An O atom (bonded to C, and to Zr of the surface; O-C 1.17 Å, O-surface Zr 2.44 Å; one of 2 alike) of intact adsorbed Mo(CO)6 on ZrO2(-111) (monoclinic, clean surface) (0.75 nm⁻² coverage) was studied in HSE06 ΔSCF on r²SCAN+rVV10 geometries (remark: its lab check passed, but had no case like this), where its BE(O 1s) relative to E_vac of the surface prior to adsorption (single-line experimental calibration) equals 537.96 eV and its O 1s core-level shift with respect to the substrate line equals 2.78 eV.
Within rev-vdW-DF2, Cl atom transfer from adsorbed AlBrCl to the Al-terminated Al3Ta(110) surface, leaving AlBr* (remark: this method puts whole depositions too far uphill; the surface itself rearranges) is found to have a reaction energy relative to isolated adsorbed species, without coadsorbate interactions of 0.49 eV.
H2O precursor or reactant on an unpassivated β-Si3N4(0001) surface (adsorbed as the whole molecule, 0.67 per square nanometre) was studied in CCSD(T)-corrected RPA+rSE//r²SCAN+rVV10 (remark: not checked against measurements; the search probably missed a loosely bound state; the surface is metastable, as it has a lower form; at best metastable, as a reacted form is lower in r2SCAN+rVV10), where its electronic adsorption energy ΔE_ads, exothermic negative equals 1.25 eV.
W(NtBu)2(NMe2)2 adsorbed on amorphous SiO2 with 4.1 Si-CH3 per nm² (adsorbed as the whole molecule, 0.34 per square nanometre) was studied in RPBE-D3//r²SCAN+rVV10 (remark: not checked against measurements; one small patch, and a learned potential made the glass), where its electronic adsorption energy ΔE_ads, exothermic negative equals -0.94 eV.